optB88-vdW//rev-vdW-DF2 gives Ru(Me-amd)2(CO)2 adsorbed on Ru(0001) precovered with 5.0 H per nm² (1.59 nm² cell, Me-amd: N,N'-dimethylacetamidinate) (remark: the same calculation in rev-vdW-DF2 missed its lab check on clean surfaces; the search may have missed a lower arrangement of the layer) an adsorption energy (negative if bound) of -3.50 eV and a change in adsorption energy from the clean surface (positive if weaker) of 0.01 eV.
LAK on r²SCAN geometries gives an In atom (neighbours O at 2.21, 2.23, 2.26, 2.27 and 2.32 Å; H at 1.86 Å; nearest metal In at 3.32 Å; 1.86 Å from the defect) at an O vacancy holding one H (charge +1; as H on metal; the missing O was bonded to 3 In; nearest metals In at 2.3 Å, In at 2.7 Å, In at 2.8 Å, In at 2.8 Å and In at 3.6 Å) in amorphous In$_{2}$O$_{3}$ (remark: such values missed their lab check, which had only other elements; a learned potential made the glass) a quadrupole coupling C_Q of ¹¹⁵In of -194 MHz and a field-gradient asymmetry η of 0.69.
DFT (r2SCAN) predicts that Rh$_\text{Si}$ in β-silicon nitride (net spin 0 μB at charge +1 and 1 μB at charge 0) (remark: this method missed its lab check) has a transition level above valence band (+1/0) of 0.72 eV and a transition level below conduction band (+1/0) of 4.27 eV.
DFT-PBEsol predicts that the band of the O-H stretch of weakly hydrogen-bonded OH bonded to Si (one mode per cell) at the reacting site after the step O-MoCl4* + H2O → O-MoCl3(OH)* + HCl (earlier: MoCl5 binds at O-H and loses Cl as HCl) on (101)-oriented alpha-cristobalite SiO$_{2}$ with 4.9 Q3 Si-OH surface sites per nm² (1.6 nm² cell) (remark: not checked against measurements; the product may have lower forms) has an infrared intensity (per cell, field normal to the surface) of 120 km/mol.
r²SCAN+rVV10 predicts that one Li atom on free-standing monolayer 1H-MoS2 with one S vacancy in the upper face, at 2% biaxial tension (where it lands from above, in a periodic sheet of 80 atoms) has a highest filled level relative to the vacuum (on the atom's side) of -5.24 eV and a lowest empty level relative to the vacuum (on the atom's side) of -4.64 eV.
HSE06 on r²SCAN geometries gives a Zn atom (neighbours O at 2.01, 2.06, 2.11, 2.16 and 2.28 Å; nearest metal Zn at 2.91 Å; 5.28 Å from the defect) at an O vacancy holding one H (charge 0; as H on metal; the missing O was bonded to 1 In, 1 Ga and 2 Zn; nearest metals Ga at 1.9 Å, Zn at 2.0 Å, In at 2.2 Å, Zn at 2.7 Å and Ga at 3.5 Å) in amorphous InGaZnO4 of low density (5.53 g/cm³) (remark: a learned potential made the glass; it may ionize in a larger cell; this form is never the stable one in HSE06) a net s spin on the atom (in its PAW sphere) of 0.006 electrons, a net p spin on the atom (in its PAW sphere) of 0.004 electrons and a net d spin on the atom (in its PAW sphere) of 0.001 electrons.
r²SCAN+rVV10 predicts that the reaction O-H* + SiCl4 → O-SiCl3* + HCl (first ligand exchange) on (OH + H)/Si(100)-(2×1) at one pair per dimer with all OH along the same edge of the row (1.18 nm² cell) (remark: its k-points omit Γ, so the gap may be too wide) has a lowest unoccupied level of the slab (after the step, with any gaseous product gone, relative to vacuum) of -3.59 eV.
hybrid DFT (HSE06) gives B$_\text{Ge}$ in α-germanium monoselenide [Pnma] (remark: not checked against measurements) a transition level above valence band (+1/-1) of 0.94 eV and a transition level below conduction band (+1/-1) of 0.42 eV.
DFT (r2SCAN) predicts that an O atom (bonded to 2 In and 1 Zn; 3.40 Å from the defect) at an O vacancy holding one H (charge +1; as H on metal; the missing O was bonded to 1 In, 1 Ga and 2 Zn; nearest metals Ga at 1.8 Å, Zn at 2.0 Å, In at 2.1 Å, Zn at 2.7 Å and Zn at 3.0 Å) in amorphous InGaZnO_x (In/Ga/Zn molar ratio 5/1/6) (remark: not checked against measurements; a learned potential made the glass; without the cell's charged background, about 0.2 eV higher per unit of positive charge; with the core hole its sign may differ) has an initial-state O 1s binding-energy shift (relative to its element's mean in the defect-free film) of 0.00 eV and an initial-state O 1s binding-energy shift (relative to the same atom without the defect) of 0.08 eV.
DFT-PBEsol gives Si migration by the interstitial mechanism in C [Fd-3m] (path: the lowest for long-range travel, charge 0) (remark: a change of spin could lower the barrier; the same calculation in r2SCAN missed its lab check) a migration volume (positive if pressure raises the barrier) of -1.4 Å³, a slope of the migration barrier with tensile biaxial strain in the (001) plane (minimum over orientations) of 32 meV/%, a slope of the migration barrier with tensile biaxial strain in the (001) plane (maximum over orientations) of 122 meV/%, a slope of the migration barrier with tensile strain under uniaxial stress along [110] (minimum over orientations) of -244 meV/% and a slope of the migration barrier with tensile strain under uniaxial stress along [110] (maximum over orientations) of 299 meV/%.
LC-ωPBE-D3(BJ)/SMD//B3LYP-D4 predicts that aqueous-phase Si–Cl bond breaking induced by the HF$_{2}$⁻ ion in Si(SiH$_{3}$)$_{3}$–Cl (model cluster for halogen-etched silicon) (3 further explicit waters, etchant at 1 mol/L, an alternative to the lowest path found, associative path) (remark: this method missed its lab check; rough, as a constrained structure stands in for a saddle) has a Gibbs energy barrier at 25 °C (largest rise from the reactants or any minimum reached first) of 73.9 kJ/mol.
DFT (r2SCAN) gives amorphous W$_{50}$Si$_{20}$N$_{30}$ with one W atom replaced by Al (mean over sites) (remark: a learned potential made the glass) a Bader charge of Al of 2.25 e, a Bader volume of Al of 4.8 Å³, a magnetic moment of Al of 0.0 μB and a distance from Al to its nearest atom of 1.89 Å.
hybrid DFT (HSE06) predicts that Sn$_\text{Hf}$-F$_\text{O}$ in monoclinic hafnium dioxide [P2$_{1}$/c] (in its lowest form at each charge) (remark: not checked against measurements) has a lowest principal value of the elastic dipole (positive if it expands the crystal) (charge -1, Fermi level at the valence band top) of 13.0 eV, a middle principal value of the elastic dipole (positive if it expands the crystal) (charge -1, Fermi level at the valence band top) of 17.6 eV and a highest principal value of the elastic dipole (positive if it expands the crystal) (charge -1, Fermi level at the valence band top) of 23.1 eV.
PBEsol on r²SCAN+rVV10 geometries gives anatase TiO2 with 2 La for Ti and 1 Mo for Ti in 8 formula units (lowest arrangement found, stress-free, space group P1, the ideal anatase cell's axes a ≤ b) (remark: not checked against measurements; the anatase cell is probably only metastable; the anatase cell is partly reconstructed) a mean Born effective charge of Ti along a of 5.83 e, a mean Born effective charge of Ti along b of 5.66 e, a mean Born effective charge of Ti along c of 4.60 e, a mean Born effective charge of La along a of 4.46 e, a mean Born effective charge of La along b of 5.06 e and a mean Born effective charge of La along c of 4.89 e.
r²SCAN+rVV10 on r²SCAN geometries gives an additional molybdenum atom in the amorphous Si$_{4}$O$_{5}$N$_{2}$ matrix (charge +2, Fermi level at mid-gap, mean over cells' lowest sites) (remark: not checked against measurements; a learned potential made the glass) a solution energy (against bulk Mo) of 4.48 eV and a solution energy (against a free Mo atom) of -1.51 eV.
transition-state theory on HSE06-D3(BJ)//r²SCAN+rVV10 predicts that the reaction O-[C3H9Si]* + MoO2Cl2 → O-MoOCl2(O[C3H9Si])* at a full inhibitor layer of (dimethylamino)trimethylsilane (bound by SiMe3(NMe2) + H* → SiC3H9* + C2H7N; 2.7 per nm²), less one molecule per cell, on amorphous WO3 with 4.1 OH per nm² (a model of tungsten's native oxide) (1.46 nm² cell, gas at 10 Pa) (remark: not checked against measurements; one patch of a glass that a learned potential made; with estimated vibrations) has a log10 of the rate constant of the reaction from the adsorbed state in s⁻¹ (400 °C) of -0.7.
r²SCAN+rVV10 predicts that a polar Pca2_1 Hf$_{0.5}$Zr$_{0.5}$O$_{2}$(001) slab between the Ti faces of two TiN(111) electrodes shorted together (8 cation planes thick, ordered alloy, rock-salt TiN strained to fit the film, abrupt single-domain model, polarization counted from cubic fluorite, with Ti in place of all the outermost cations at its top interface, polarized toward the top interface) (remark: the same calculation in HSE06 missed its lab check; sensitive to spin; the film became distorted at an interface) has an electron barrier (interface that the polarization points away from) of 0.91 eV, an electron barrier (interface that the polarization points toward) of 0.63 eV, a hole barrier (interface that the polarization points away from) of 3.69 eV and a hole barrier (interface that the polarization points toward) of 3.98 eV.
hybrid DFT (HSE06) predicts that N_O in amorphous In-Zn oxide (In:Zn = 2:1) (mean over sites, Fermi level at the conduction band minimum, against ½N2 and ½O2) (remark: a learned potential made the glass; not checked against measurements, and a related check on crystals missed; a single hole may be bound too weakly) has a formation energy (charge 0) of 4.73 eV.
ωB97M-V//ωB97X-D3(BJ) gives the gas-phase dissociative electron attachment e⁻ + Ti(SH)2 → Ti(SH) + SH⁻ (remark: not checked against measurements) a thermochemical threshold energy at 0 K of 1.48 eV.
DFT (r2SCAN) predicts that zinc blende AlN with Y on 25% of the cation sites (stress-free, one quasi-random Al36Y12N48 cell) (remark: not checked against measurements) has a lattice constant a of 4.588 Å.
HSE06-D3(BJ)//r²SCAN+rVV10 predicts that the etch step (*Ge)2GeCl2 + HCl(g) → (*Ge)GeCl3 + *GeH (HCl breaking the Ge-Ge back bond; once the site has reacted with 1 HCl) on Ge(111) with one Cl on each top Ge atom (1.25 nm² cell) (remark: not checked against measurements; includes the strain of a crowded layer) has an adsorption energy before reaction (negative if bound) of -0.18 eV and a reaction energy (from the separated reactants to the product, at the best site found) of 0.44 eV.
BEEF-vdW on rescaled rev-vdW-DF2 geometries gives substitutional Ru at a top-layer Si site of Co/Si-terminated CoSi(100) (remark: the same calculation in rev-vdW-DF2 missed its lab check on pure metals) a segregation energy (from the like site 4.4 Å deep, negative if this site is favored) of -0.59 eV.
r²SCAN+rVV10 predicts that polar orthorhombic (Pca21) HfO2 with Zr on 75% of the cation sites, with the dopants filling adjacent cation planes in turn, normal to the polar phase's a axis (stress-free, Zr24Hf8O64 cell, single domain, axis 1 the long one and 3 along the polarization as counted from fluorite) (remark: not checked against measurements) has an elastic constant C44 of 91 GPa, an elastic constant C55 of 93 GPa and an elastic constant C66 of 131 GPa.
r²SCAN ΔSCF on r²SCAN+rVV10 geometries predicts that a surface Rh atom (bonded to 9 Rh, and to Cl and Nb of the adsorbate; 0.1 Å above the adsorbate-free surface's top heavy atom; one of 2 alike) beside reacted NbCl5 (split into Cl4Nb (on Rh) and Cl (on Rh)) on adsorbate-free Rh (111) facet (coverage 1.01 per nm²) (remark: its lab check passed, but had no case like this; other products may be lower) has a core-level Rh 3d5/2 binding energy (from the Fermi level, calibrated to one measured line) of 306.95 eV, a core-level Rh 3d5/2 binding-energy shift (relative to the substrate's own line) of -0.27 eV, an initial-state part of the Rh 3d5/2 shift (relative to the substrate's own line) of -0.38 eV and a final-state (screening) part of the Rh 3d5/2 shift (relative to the substrate's own line) of 0.11 eV.